Calculations on the ordered Zr<sub>0.5</sub>Ti<sub>0.5</sub>Si(100) surface (Pmn2<sub>1</sub>, no. 31) (5.6 Å film) with DFT (PBE) yield a work function of 3.9 eV. Calculations on Br<sub>6</sub>MgPbSn (P312, no. 149) with PET-MAD-S 1.6+D3(BJ) (machine-learned potential) yield a bulk modulus of 33 GPa. With LAK, we obtain for a (001) slab of TiO<sub>2</sub> (titanium dioxide) (Pnma, no. 62) (9.1 Å film) (remark: doubtful: it includes the strain energy of another functional's geometry) a surface energy of 0.9 J/m2. In experiments on TiO2 (rutile, P42/mnm), the mean surface energy is 2.2 J/m² (anhydrous surface). With WC, we obtain for the HfPtSi<sub>2</sub>(100) surface (Pmn2<sub>1</sub>, no. 31) (8.2 Å film) a density of states within about 0.2 eV of the Fermi level of 0.387 states/eV per atom. Calculations on GeSi7 (Cm) with SCAN yield a calculated band gap of 0.6 eV. With PET-OMat-S (machine-learned potential), we obtain for the (001) surface of rock-salt YbS (Fm-3m) (17.0 Å film) a surface energy of 0.4 J/m2. With DFT (PBE), we obtain for the Al<sub>2</sub>GaNP<sub>2</sub>(100) surface (I-4m2, no. 119) (5.5 Å film) a surface energy of 0.9 J/m2. With DFT (PBEsol), we obtain for Na<sub>8</sub>O<sub>12</sub>Sn<sub>3</sub>Ti (C2, no. 5) a mean electron mass of 0.47 m_e. Calculations on As<sub>2</sub>Ga<sub>4</sub>In<sub>2</sub>PSb<sub>3</sub> (Pm, no. 6) with SevenNet-l3i5 (machine-learned potential) yield a bulk modulus of 46 GPa. Calculations on the ClTeY(11-20) surface (P6<sub>3</sub>mc, no. 186) (8.5 Å film) with DFT (PBEsol) yield a calculated smallest direct gap of 1.745 eV. With DFT (PBEsol), we obtain for PbPdRuZn (P4mm, no. 99) an elastic Debye temperature of 246.3 K. With DFT-LDA, we obtain for a neutral selenium vacancy defect (Vac<sub>Se</sub>) (next to 3 Ta) in MoSe<sub>4</sub>Ta (P-6m2, no. 187) (24-atom cell, from the pure elements) (remark: doubtful: it includes the strain energy of another functional's geometry) a defect formation energy of 2.9 eV. With PBE+D3(BJ), we obtain for HfMoReSe<sub>8</sub>W (Pmm2, no. 25) a density of 8.646 g/cm³, a mean distance to the nearest neighbour of 2.545 Å, a lattice constant a of 3.371 Å, a lattice constant b of 12.46 Å, a lattice constant c of 5.838 Å and a mean distance from Mo to its 6 nearest neighbours of 2.550 Å. With PBE+D3(BJ), we obtain for the AgAsIP(110) surface (Pmm2, no. 25) (5.5 Å film) (remark: doubtful: it includes the strain energy of another functional's geometry) a surface energy of 0.2 J/m2. With DFT (PBE), we obtain for AgCs<sub>4</sub>LiO<sub>8</sub>V<sub>2</sub> (Cm, no. 8) (remark: doubtful) a hole mass (harmonic mean over directions) of 7.303 m_e. With DFT (PBE), we obtain for Al<sub>4</sub>AsP<sub>2</sub>Sb (R3m, no. 160) a lattice constant a of 4.055 Å, a lattice constant c of 39.90 Å, a density of 3.214 g/cm³, a mean distance to the nearest neighbour of 2.442 Å and a shortest distance between two atoms of 2.388 Å. With SevenNet-0+D3(BJ) (machine-learned potential), we obtain for a nanosheet of ordered Sb<sub>2</sub>Se<sub>1.5</sub>Te<sub>1.5</sub> (Pm, no. 6) (1 layer) an energy of formation of -0.1 eV/atom. With DFT (PBEsol), we obtain for zinc on a lattice site (Zn<sub>Ge</sub>) (site 1 of 2) in Ge (germanium) (P6<sub>3</sub>/mmc, no. 194) (1 in 36) a density of states within about 0.4 eV of the Fermi level of 0.466 states/eV per atom. Calculations on a nanosheet of O1-nickel dioxide (P-3m1, no. 164) (2 layers) with revPBE yield an electron affinity of 6.8 eV. Calculations on the Cd<sub>2</sub>S<sub>2</sub>SeZn(11-20) surface (P3m1, no. 156) (8.3 Å film) with DFT (PBEsol) (remark: doubtful: it includes the strain energy of another functional's geometry) yield a surface energy of 0.3 J/m2. Calculations on a neutral Cr vacancy in a sheet of CrSiTe3 (30-atom cell) with r2SCAN meta-GGA yield a height between the outermost atoms of 3.732 Å, a mean outward shift of the defect site's first shell of neighbours of 0.181 Å and a largest shift of a host atom of 0.185 Å. Calculations on Cd<sub>2</sub>HgSe<sub>3</sub>Te<sub>3</sub>Zn<sub>3</sub> (P31m, no. 157) with Stillinger-Weber (force field) yield a bulk modulus of 56 GPa. Calculations on the (10-10) surface of AuCuIn2 (P-3m1) (3.6 Å film) with AM05 (remark: doubtful: it includes the strain energy of another functional's geometry) yield a surface energy of 0.9 J/m2. Calculations on the ordered CoGe<sub>0.5</sub>Si<sub>0.5</sub>(001) surface (P2<sub>1</sub>, no. 4) (9.0 Å film) with rSCAN (remark: doubtful: it includes the strain energy of another functional's geometry) yield a surface energy of 2.0 J/m2. Calculations on a (11-20) surface slab of Ti (titanium) (about 9 Å thick, with Nb for the outermost Ti) with DFT (PBE) yield a work function of 3.7 eV. With DFT-LDA, we obtain for the ordered In<sub>0.75</sub>Al<sub>0.25</sub>As(010) surface (Cm, no. 8) (6.3 Å film) a surface energy of 0.7 J/m2. Calculations on the BiCu(10-10) surface (P6<sub>3</sub>/mmc, no. 194) (11.3 Å film) with DFT (PBEsol) yield a mean distance to the nearest neighbour of 2.627 Å, a distance between the film's outermost nuclei of 9.817 Å and a shortest distance between two atoms of 2.491 Å. With DFT (PBE), we obtain for a neutral interstitial nitrogen atom (N<sub>i</sub>) in Cu<sub>2</sub>HfSi<sub>4</sub>Zr (P4mm, no. 99) (32-atom cell, from the pure elements) a defect formation energy of 0.4 eV. Calculations on a nanosheet of Sb<sub>2</sub>Te<sub>3</sub> (antimony telluride) (R-3m, no. 166) (1 layer) with PET-MAD-S 1.6+D3(BJ) (machine-learned potential) yield a cleavage energy of 0.4 J/m2. With GLLB-SC, we obtain for a nanosheet of 2H-tungsten ditelluride (P6<sub>3</sub>/mmc, no. 194) (2 layers) a mean electron mass of 0.29 m_e. Calculations on a neutral Mg vacancy in spinel MgGa2O4 (Fd-3m) (28-atom cell) with revPBE yield a net spin moment of the cell of 2 μB and a largest spin moment on one atom of 0.393 μB. With DFT (PBEsol), we obtain for a nanosheet of AsP<sub>2</sub>Si<sub>3</sub> an electron affinity of 4.1 eV.